DFT results

Q: What does DFT (r2SCAN) give for the (110) surface plane of Al2NiTi [P4/mmm] (8.0 Å film) (remark: doubtful: it includes the strain energy of another functional's geometry)?
A: The specific surface energy is 1.87 J m-2.

Q: What does HISS give for the (001) surface plane of Fe4Ge6Hf [I-42m] (8.6 Å film) (remark: doubtful: it includes the strain energy of another functional's geometry)?
A: The specific surface energy is 1.90 J m-2.

Q: What does hybrid DFT (HSE06) give for the (110) surface plane of MgNb2Rh3 [P4/mmm] (6.2 Å film) (remark: doubtful: it includes the strain energy of another functional's geometry)?
A: The specific surface energy is 2.07 J m-2.

Q: What does BEEF-vdW give for the (110) surface plane of Hf2SiZn [P2_1/m] (8.9 Å film) (remark: doubtful: it includes the strain energy of another functional's geometry)?
A: The specific surface energy is 2.37 J m-2.

Q: What does DFT (PBEsol) give for the (100) surface plane of AgCl5K4 [I4] (9.5 Å film)?
A: The specific surface energy is 0.16 J m-2.

Task: estimate the hybrid DFT (HSE06) result for the (010) surface plane of AlAu4 [Cmmm] (19.5 Å film) (remark: doubtful: it includes the strain energy of another functional's geometry).
Answer: specific surface energy 0.96 J m-2

Q: What does DFT-LDA give for the (101) surface plane of PdTa5 [P4/mmm] (12.4 Å film) (remark: doubtful: it includes the strain energy of another functional's geometry)?
A: The specific surface energy is 3.01 J m-2.

Q: What does SevenNet-0 (machine-learned potential) give for the (11-20) surface of Ir2Cu3Al3 [P3m1] (8.3 Å film)?
A: The specific surface energy is 1.32 J m-2.

Q: What does CHGNet 0.3.0 (machine-learned potential) give for the (110) surface plane of GeO4V [I4_1md] (8.9 Å film)?
A: The specific surface energy is 0.50 J m-2.

Task: estimate the MACE-MPA-0 (machine-learned potential) result for the (100) surface plane of CuMoTi6 [I4/mmm] (6.4 Å film).
Answer: specific surface energy 1.77 J m-2

Q: What does DFT (r2SCAN) give for the (001) surface plane of InTe4Y5 [I4/m] (9.1 Å film)?
A: The specific surface energy is 0.53 J m-2.

Task: estimate the DFT (PBEsol) result for the (111) surface of Ni8N [Fm-3m] (12.3 Å film).
Answer: specific surface energy 2.25 J m-2

Q: What does r2SCAN+D3(BJ)-ATM give for the (010) surface of Cd2HgZn2S5 [Cm] (4.0 Å film)?
A: The specific surface energy is 0.44 J m-2.

Q: What does DFT (r2SCAN) give for the (100) surface plane of Cr2F8MnZn [C2/m] (10.2 Å film) (remark: not the ground state)?
A: The specific surface energy is 0.68 J m-2.

Task: estimate the DFT (r2SCAN) result for the (110) surface plane of AuO [I4_1/a] (4.8 Å film).
Answer: specific surface energy 0.96 J m-2

Q: What does hybrid DFT (HSE06) give for the (100) surface plane of AuPd5 [C2/m] (11.3 Å film) (remark: doubtful: it includes the strain energy of another functional's geometry)?
A: The specific surface energy is 1.26 J m-2.

Q: What does HISS give for the (100) surface plane of Mg2Pd [I4/mcm] (9.5 Å film) (remark: doubtful: it includes the strain energy of another functional's geometry)?
A: The specific surface energy is 1.25 J m-2.

Q: What does r2SCAN+SOC give for the (010) surface plane of BaGaIn2 [Amm2] (7.6 Å film) (remark: doubtful: it includes the strain energy of another functional's geometry)?
A: The specific surface energy is 0.52 J m-2.

Task: estimate the DFT (PBEsol) result for the (10-10) surface plane of In4LaScY2 [R-3m] (7.6 Å film).
Answer: specific surface energy 1.06 J m-2

Q: What does LDA+U give for the (100) surface of CuTa2O6 [P-1] (14.6 Å film) (remark: not the ground state; doubtful: it includes the strain energy of another functional's geometry)?
A: The specific surface energy is 1.10 J m-2.

Task: estimate the r2SCAN+SOC result for the (100) surface plane of NbTi2Zn [I4/mmm] (3.9 Å film).
Answer: specific surface energy 1.88 J m-2

Task: estimate the PET-OMat-S (machine-learned potential) result for the (100) surface plane of CoMoNi2Si5 [I-4m2] (5.6 Å film).
Answer: specific surface energy 1.63 J m-2

Task: estimate the PET-OMAD-S (machine-learned potential) result for the (110) surface plane of Au2CuTa [P4mm] (8.1 Å film).
Answer: specific surface energy 1.73 J m-2

Q: What does DFT (PBEsol) give for the (10-10) surface plane of Ag2IrY3 [P-3m1] (17.1 Å film)?
A: The specific surface energy is 1.20 J m-2.

Task: estimate the hybrid DFT (HSE06) result for the (11-20) surface plane of Be6NiZn [R-3m] (9.2 Å film) (remark: doubtful: it includes the strain energy of another functional's geometry).
Answer: specific surface energy 1.80 J m-2

Task: estimate the HSEsol result for the (10-10) surface plane of In5Sr [P6/mmm] (9.0 Å film) (remark: doubtful: it includes the strain energy of another functional's geometry).
Answer: specific surface energy 0.65 J m-2

Task: estimate the DFT (PBEsol) result for the (100) surface plane of Pd13Rh2 [P-1] (9.0 Å film).
Answer: specific surface energy 2.09 J m-2

Task: estimate the DFT (PBEsol) result for the (010) surface plane of ordered Ga0.5Al0.5N [Pna2_1] (12.6 Å film).
Answer: specific surface energy 2.15 J m-2

Task: estimate the PET-OMat-S (machine-learned potential) result for the (110) surface plane of Ag3PtZn4 [P4/mmm] (10.2 Å film).
Answer: specific surface energy 0.96 J m-2

Q: What does DFT-LDA give for the (100) surface plane of Ge2MnNiY [I-4m2] (8.0 Å film) (remark: doubtful: it includes the strain energy of another functional's geometry)?
A: The specific surface energy is 1.88 J m-2.

Q: What does DFT (PBEsol) give for the (110) surface of Sc4RhGa3 [P4/mmm] (11.6 Å film)?
A: The specific surface energy is 1.42 J m-2.

Q: What does hybrid DFT (HSE06) give for the (100) surface plane of BFeSr [P4/nmm] (3.7 Å film) (remark: doubtful: it includes the strain energy of another functional's geometry)?
A: The specific surface energy is 1.22 J m-2.